Crystal  Space group  System  Functional  Result
TiNbCAs  P-6m2  Si_As center (next to 6 Ti), 1 in 8  DFT (r2SCAN)  cell length a 3.256 Å; c-axis length 11.99 Å; ⟨d_NN⟩ (dopant site, 6-fold coordination) 2.631 Å; relative variation of the volume per atom -0.122 %
Ni2SnS4  Fd-3m  -  hybrid DFT (HSE06)  ΔE_f -0.23 eV atom⁻¹
La₂CuZnSi₂  P-6m2  neutral V_La center, 24-atom cell  DFT (r2SCAN)  mean radial displacement of the defect's first coordination shell (positive outward) 0.009 Å; maximum host-atom displacement 0.117 Å
CsRb₄CuSb₂  R-3m  -  DFT (r2SCAN)  V/N 40.8 Å³/atom